Simulation summary

Compound  Space group  System  Method  Remark  Result
HfZrO4  Pc  Al on Hf's site next to N on O's site, an ordered alloy, in its lowest form at each charge  DD-r2SCAN  the pair may not be bound; not checked against measurements  V_rel (q = -2, E_F = VBM) 0.6 Å3; relaxation volume ΔV_rel of the -2 charge state, Fermi energy at the conduction band edge -3.7 Å3; ∂E^f/∂ε_biax, (001) plane, tensile ε > 0, q = -2, E_F = VBM 42 meV/%; slope of defect formation energy vs. tensile strain, uniaxial stress along [100], charge -2, Fermi level at the valence band edge 48 meV/%
W(110), with half a layer of O in threefold hollows (2×1)  -  reaction HfCl4 → HfCl3* + Cl* (dissociative adsorption), 1.13 nm² cell  rev-vdW-DF2//r2SCAN+rVV10  r2SCAN+rVV10 missed its lab check on barriers  activation energy from the adsorbed state 0.03 eV; transition state energy with respect to the isolated reactants -1.73 eV; reverse activation barrier E_a(rev) 0.15 eV; overall activation energy, largest rise from any state to a later one 0.03 eV
the gas-phase reaction SnH2Et2 → SnHEt2 + H  -  -  a collision-limit estimate on r2SCAN-D4//PBE0-D3(BJ)  not checked against measurements  log10 k_∞ (s⁻¹), upper bound, 200 °C -16.6; log10 k_∞ (s⁻¹), upper bound, 300 °C -10.8; log10 k_∞ (s⁻¹), upper bound, 400 °C -6.6
Si-N bond scission by aqueous H3PO4 in Si(NHSiH3)2(OH)-NHSiH3 (a model cluster for Si3N4)  -  3 extra explicit H2O, [etchant] = 1 M, associative pathway  LC-ωPBE-D3(BJ)/SMD//B3LYP-D4  this method missed its lab check; the vibrations don't confirm a saddle; ωB97M-V's Si-N barriers are far below those from measured etch rates  maximum Gibbs energy rise from the reactants or any minimum to a later transition state at 25 °C 42.0 kJ/mol; log10 k (Eyring, per bond, k in s⁻¹, 25 °C, 1 M etchant) 5.4
gas-phase DEA channel Hf(GeH3)Cl3 + e⁻ → HfCl3 + GeH3⁻  -  -  PBE0-D3(BJ)//ωB97X-D3(BJ)  not checked against measurements  0 K thermochemical limit for the reaction 1.05 eV
(Si, Sn) co-doped monoclinic ZrO2 (P21/c) with 6.25% Si and 6.25% Sn on the cation sites  -  fully relaxed, single Zr28Si2Sn2O64 SQS  hybrid DFT (HSE06)  not checked against measurements; a more distorted form of the stress-free monoclinic phase is lower  theoretical bandgap energy (counting any defect levels) 5.29 eV
amorphous 1:1:2 indium-gallium-zinc oxide  -  O atom (neighbours Ga at 1.82 Å (which has 3 O), Zn at 1.92 Å (4 O), In at 2.14 Å (6 O); 2.72 Å from the defect) at an O vacancy (charge +1; the missing O was bonded to 1 Ga and 3 Zn; nearest metals Ga at 1.6 Å, Zn at 2.0 Å, Zn at 2.1 Å, Zn at 2.3 Å and Zn at 3.3 Å)  DFT (r2SCAN)  a learned potential made the glass; this form is never the stable one in HSE06  s-orbital spin population in the atom's PAW sphere 0.005 electrons; p-projected spin density integrated over the atomic PAW sphere 0.059 electrons
OH-terminated α-cristobalite SiO2(101) bearing 4.9 single Si–OH groups per square nanometer  -  Si atom (in a molecule with no bond to the surface; bonded to 2 H and 2 N) of intact adsorbed SiH2(NEt2)2, surface coverage 0.61 nm⁻²  HSE06 ΔSCF on r2SCAN+rVV10 geometries  not checked against measurements  core-level Si 2p3/2 binding-energy shift (relative to Si bonded to 2 H and 2 N in gaseous SiH2(NEt2)2) 0.48 eV
isolated Fe⁰–Br⁰ atom pair  -  ΔE = E_pair − ΣE_atom, lowest electronic state identified  scalar-relativistic Hartree-Fock  not checked against measurements  interatomic potential at 2 Å -1.230 eV
ceria (CeO2)  Fm-3m, cubic  Cr(i) defect  DFT (r2SCAN)  -  shortest Cr–O bond length, q = +6 1.66 Å; shortest Cr–O bond length, q = +5 1.73 Å; shortest Cr–O bond length, q = +4 1.83 Å; shortest Cr–O bond length, q = +3 1.98 Å; shortest Cr–O bond length, q = +2 2.17 Å
elementary step SiH3OH* + * → SiH2OH* + H* on Mo(110)  -  -  optB88-vdW//rev-vdW-DF2  the same calculation in rev-vdW-DF2 missed its lab check; it probably has a faster way to split  E_a from the adsorbed reactant 0.09 eV; saddle-point energy with respect to the gaseous reactant -2.31 eV
the aqueous cleavage of the Si-Si bond of Si(SiH3)2F-SiH3 (a cluster model of silicon) by water  -  3 further explicit waters, in pure water, associative path  ωB97M-V/SMD//B3LYP-D4  this method missed its lab check  electronic part (gas phase) of the Gibbs activation barrier at 25 °C 120.5 kJ/mol; ΔΔG‡_solv (continuum model, 25 °C) -58.9 kJ/mol; contribution of the zero-point energy change to the free energy of activation at 25 °C -2.2 kJ/mol; finite-temperature enthalpy correction to the Gibbs free energy barrier (without ZPVE) at 25 °C -0.3 kJ/mol; −TΔS‡ at 25 °C 42.9 kJ/mol
F dopant at the O site of amorphous In-Zn-O with cation ratio In:Zn = 2:1  -  where the host O had bonds of 1.98 Å to Zn and 2.12, 2.12 and 2.59 Å to In, Fermi level at the bottom of the conduction band, with respect to 1/2 F2 and 1/2 O2  DD-PBE0  a learned potential made the glass; not checked against measurements; one site in one model  defect formation energy E^f[X^q] for q = +1 -1.31 eV
one Hf atom on free-standing pristine monolayer 1H-WSe2  -  -  RPBE on r2SCAN+rVV10 geometries  not checked against measurements; a trap on the path costs more to leave; the highest hop lies on one face, not in the crossing; assumes that the spin changes freely  energy barrier for passing through the monolayer from the landing site 0.40 eV
amorphous 2:2:1 indium-gallium-zinc oxide  -  O atom (bonded to 1 In and 2 Ga; 3.26 Å from the defect) at interstitial H (charge -1; as H on metal; nearest metals In at 1.7 Å, In at 3.1 Å, In at 3.2 Å, Ga at 3.4 Å and Ga at 3.5 Å)  HSE06 on r2SCAN geometries  such values missed their lab check; a learned potential made the glass; usually not the lowest form at this charge; includes a lasting rearrangement of the glass  NQCC C_Q for ¹⁷O 5.92 MHz
bare RuAl(110) surface  -  Al atom (bonded to H and N, and to 2 Ru of the surface) of intact adsorbed AlH3(NMe3), surface coverage 1.00 nm⁻²  r2SCAN ΔSCF on r2SCAN+rVV10 geometries  its lab check passed, but had no case like this; partly dissociated, with a bond stretched by over 18%; its calibration, in a metal, may not carry over  Al 2p3/2 binding energy (referenced to the Fermi level, calibrated to one measured line) 72.76 eV
reaction TiF4* + Si* → TiF3* + SiF* on Si-terminated C54-TiSi2(111) precovered with 8.8 Si per nm²  -  1.36 nm² of surface per periodic cell  optB88-vdW//rev-vdW-DF2  the same calculation in rev-vdW-DF2 missed its lab check on clean surfaces' barriers; the barrier may be too low, as DFT didn't follow the whole path; DFT didn't follow the whole path  activation energy E_a (reference: reactants adsorbed separately) 0.25 eV; E_a of the reverse step, with the products adsorbed apart as the reference 0.37 eV
gas-phase protolysis Rh(C2H4)2Cp + HI → Rh(C2H4)2I + CpH  -  -  PW6B95-D3(BJ)//ωB97X-D3(BJ)  the same calculation in ωB97M-V missed its lab check on activation energies; the saddle lies below the separated products  enthalpy of activation at 298 K (singlet pathway, from separated reactants) 61.2 kJ/mol
bare (100) surface of MgO  -  etch step NF3(g) → F (on 1 Mg) + NF2 (on 3 Mg and 1 O) (NF3 breaking its N-F bond), computational cell spanning 1.41 nm² in the surface plane  r2SCAN+rVV10  charges from the smooth valence density  transition-state Bader charge q of the reacting magnesium atom 1.69 e; transition-state Bader charge q of the reacting oxygen atom -1.32 e; transition-state Bader charge q of the reacting nitrogen atom 0.72 e; transition-state Bader charge q of the reacting fluorine atom -0.58 e
Ti-substituted Pca2₁ Hf0.5Zr0.5O2, 6.25% of cation sites  -  epitaxially strained to the (111) plane of the polar phase at -3% biaxial strain, in its own lowest-energy orientation, single Hf15Zr15Ti2O64 SQS  r2SCAN+rVV10  -  effective coordination number of O 3.4; average bond length of O 2.105 Å
amorphous HfO2 with 6.7×10¹⁴ OH/cm²  -  CF3C2H4SH adsorbed, cell footprint 1.19 nm²  r2SCAN+rVV10  not checked against measurements; one patch of a glass that a learned potential made  E_ads of the molecule (negative = bound) -1.18 eV
Cu  Fm-3m, cubic  adsorbed O* on the (111) facet, unreconstructed stepped (557) surface with 12.4 Å wide terraces and close-packed A-type steps ({100}-type microfacets), one O every 7.6 Å along the step direction  DFT-PBEsol  not checked against measurements  step binding energy (most stable step site vs. most stable terrace site, positive if the step is favored) 0.21 eV; change in step energy per unit length on moving O from the terrace to the step -28 meV/Å; base-10 logarithm of the occupation of the most favourable step site relative to the most favourable terrace site (dilute Boltzmann approximation, 25 °C) 3.6; base-10 logarithm of the occupation of the most favourable step site relative to the most favourable terrace site (dilute Boltzmann approximation, 200 °C) 2.3; base-10 logarithm of the occupation of the most favourable step site relative to the most favourable terrace site (dilute Boltzmann approximation, 400 °C) 1.6
formation of GeF4 and SiH4 from HF and GeF3(SiH3) in aqueous solution  -  1 M in pure H2O, no dissociation, no explicit solvent waters  ωB97M-V/SMD//B3LYP-D4  checked against only a few measurements; the continuum hydrates HF too weakly  Gibbs free energy of reaction at 25 °C 9.3 kJ/mol; Δ_rE (electronic) 17.5 kJ/mol
vapor-phase SiH2 insertion into a bond of Ta(CH3)3Cl2 producing Ta(SiH2CH3)(CH3)2Cl2  -  -  ωB97M-V//ωB97X-D3(BJ)  this method missed its lab check on transition metals' reaction enthalpies  enthalpy change from reactants to products at 298 K -221.8 kJ/mol; Δ_rG(100 °C, 1 bar) -166.3 kJ/mol; Δ_rG(200 °C, 1 bar) -151.4 kJ/mol; Δ_rG(300 °C, 1 bar) -136.6 kJ/mol; Δ_rG(400 °C, 1 bar) -121.9 kJ/mol
Se-site Nb in free-standing 2H-WSe2 single layer  -  -  hybrid DFT (HSE06)  such sites, shapes and spins missed their lab check  net spin magnetic moment (q = -1) 2 μB; nearest-neighbor Nb–W distance in charge state -1 2.68 Å; Bader charge of the Nb atom in charge state -1 0.73 e
amorphous 2:1:1 indium-gallium-zinc oxide  -  O atom (neighbours Ga at 1.94 Å (which has 4 O), Zn at 2.06 Å (5 O), In at 2.07 Å (6 O), In at 2.23 Å (5 O)), no defects, quench #4, broadening = 1 eV, energy calibrated to expt. ZnO peak  r2SCAN with half a core hole  not checked against measurements; a learned potential made the glass  O K-edge XAS peak cross-section (1st of 3 peaks) 0.83 Mb; maximum cross-section σ_max of O K-edge absorption peak 2 of 3 0.91 Mb; O K-edge XANES intensity at the top of peak 3 of 3 (as a cross section) 1.19 Mb
asymmetric 51.7° grain boundary (6 -8 5)/(2 0 -1) (Σ25) in fcc Rh  -  -  DFT-PBEsol  not checked against measurements  grain boundary energy per unit area 1.68 J/m2
fluorinated α-Al2O3(0001) with 10.2 F/nm²  -  reaction Al(CH3)3* → Al vacancy + Al(CH3)3(g) at a top Al atom (originally bonded to 3 F and 3 O), restructured surface, 1.37 nm² supercell  rev-vdW-DF2//r2SCAN+rVV10  not checked against measurements; a state may be metastable; the starting site has a lower form; the surface has many rebuilt forms, and lower ones may exist  energy to desorb the etch product 2.80 eV
gaseous MoO2Cl2(OH2)  -  name: aquadichlorodioxomolybdenum  B2GP-PLYP-D3(BJ)//ωB97X-D3(BJ)  not checked against measurements  first adiabatic ionization energy 10.39 eV; EA_vert 0.92 eV; adiabatic electron affinity (anion is a weakly bound complex of fragments) 2.41 eV; anion VDE (anion is a weakly bound complex of fragments) 3.07 eV
bare Ru(0001)  -  C atom (in C8H10ORu; bonded to 2 H, C and Ru) of reacted RuCpEt(CO)2 (split into C8H10ORu (on Ru) and CO (on Ru)), coverage 0.99 per nm²  PBEsol ΔSCF on r2SCAN+rVV10 geometries  not checked against measurements; other products may be lower  core-level C 1s binding-energy shift (relative to C bonded to 2 H, C and Ru in gaseous RuCpEt(CO)2, after adding the adsorbate-free surface's work function) -0.96 eV
cyclo[CH(SiI3)CHCHCHCH] adsorbed on Co/Si-terminated CoSi(100)  -  -  detailed balance with unit sticking on r2SCAN+rVV10//rev-vdW-DF2  the same calculation in rev-vdW-DF2 missed its lab check on binding energies; the slab's lower magnetic state isn't used  log10 k_des(200 °C) in s⁻¹ -7.0; log10 k_des(300 °C) in s⁻¹ -2.4; log10 k_des(400 °C) in s⁻¹ 0.8
PdSi  Pnma, orthorhombic  V(Si) defect  RPBE  the same calculation in r2SCAN missed its lab check on diffusion in compounds  migration energy along a 1.03 eV; diffusion activation energy Q along the a axis, defect formation plus migration, stoichiometric composition at 300 °C 1.77 eV; migration barrier along b 0.83 eV; activation energy for diffusion along b (formation + migration), stoichiometric crystal at 300 °C 1.57 eV; E_m along c 1.03 eV; E_a of diffusion along [001], formation energy included, stoichiometric material at 300 °C 1.77 eV